First-principles data

With LAK ΔSCF on r²SCAN geometries, we obtain for an In atom (with a share of the trapped electrons; neighbours O at 2.17, 2.25, 2.26, 2.26 and 2.63 Å; nearest metal Ga at 2.62 Å; 1.76 Å from the defect) at an O vacancy (charge 0; the missing O was bonded to 2 In and 1 Ga; nearest metals Ga at 1.5 Å, In at 1.8 Å, In at 2.4 Å, Zn at 3.2 Å and Zn at 3.2 Å) in a-InGaZnO4 model prepared by cooling at 3 K/ps (remark: not checked against measurements; a learned potential made the glass) a core-level In 3d binding-energy shift (relative to its element's mean in the defect-free film) of 0.00 eV.